DFT results

orthorhombic CsKSe [Pnma]
functional: r²SCAN+rVV10
shortest K–Se distance: 3.25 Å
shortest Cs–Se distance: 3.61 Å

orthorhombic SmNiGe3 [Cmmm]
functional: r2SCAN
ħω_p: 4.03 eV
RMS Fermi velocity: 6.77 ×10⁵ m/s
λ × ρ_0: 21.8 ×10⁻¹⁶ Ω m²
minimum plasma energy ħω_p: 2.49 eV
ω_p,max: 4.72 eV
electrical resistivity times electron mean free path (ρ·λ) for transport along the best axis: 16.1 ×10⁻¹⁶ Ω m²

cubic BaSrBiMgO6 [F-43m]
functional: r2SCAN
imaginary part of the interband dielectric function at 0.5 eV: 11
imaginary part of the interband dielectric function at 0.75 eV: 3.2
imaginary part of the interband dielectric function at 1 eV: 2.3
imaginary part of the interband dielectric function at 1.25 eV: 0.91
imaginary part of the interband dielectric function at 1.5 eV: 0.41
imaginary part of the interband dielectric function at 2 eV: 0.15

ZrRhGa4 [Cmcm]
functional: r2SCAN
CIELAB lightness L*: 80
CIE a*: 0.00
yellowness (b*): 1
chroma (C*_ab): 1

hexagonal GdZnTl [P6_3/mmc]
functional: r2SCAN
PDOS(E_F) of gadolinium 5d orbitals per eV per atom of Gd: 0.75
PDOS(E_F) of gadolinium 4f orbitals per eV per atom of Gd: 0.049
PDOS(E_F) of zinc 3d orbitals per eV per atom of Zn: 0.011
PDOS(E_F) of thallium 6s orbitals per eV per atom of Tl: 0.010
PDOS(E_F) of thallium 6p orbitals per eV per atom of Tl: 0.36

monoclinic Cs2KLaCl6 [P2_1/c]
functional: r²SCAN+rVV10
centroid of the occupied La 4f PDOS (E_VBM = 0): -0.35 eV
per-atom electron population of the occupied Cl(3p) states: 5.6
centroid of the occupied Cl 3p PDOS (E_VBM = 0): -0.59 eV

orthorhombic NbIrGe [Pnma]
functional: r2SCAN
imaginary part of the interband dielectric function at 0.5 eV: 40
imaginary part of the interband dielectric function at 0.75 eV: 42
imaginary part of the interband dielectric function at 1 eV: 30
imaginary part of the interband dielectric function at 1.25 eV: 32
imaginary part of the interband dielectric function at 1.5 eV: 36
imaginary part of the interband dielectric function at 2 eV: 27

tetragonal V3Ni12Ga [P4/mmm]
functional: r2SCAN
heat of formation: -0.22 eV/atom